## 1T-HfSe$_2$ in P$\bar{3}$m1, +1.6% uniaxial deformation along [1$\bar{1}$00], cell otherwise fixed
rev-vdW-DF2 results
strain energy: 2.467 meV per atom
axial stress under uniaxial loading (tensile positive): 1.968 GPa

## Tl3VSeS3 in R3m
r²SCAN+SOC results
formation energy per atom: -0.68 eV per atom

## LiCu$_2$PSe$_4$ in I$\bar{4}$2m
DFT-PBEsol results
m$_e$*: 0.15 m_e

## Ca$_4$P$_2$ClI in R$\bar{3}$m
r²SCAN+D3(BJ)-ATM results
V/N: 27.1 A^3/atom

## Ag$_2$In$_2$S$_3$Se in C2
PET-MAD-S 1.6 (machine-learned potential) results
formation energy per atom: -0.57 eV per atom

## BeZn$_5$SSe$_5$ in Pm, at 1 GPa
AM05 results
calculated minimum direct band gap: 1.665 eV

## TaNbMo2 in Pm
OFR2 results
V/N: 16.4 A^3/atom

## MgHg$_2$Se$_3$ in P6$_3$mc
rSCAN results
formation energy per atom: -0.64 eV per atom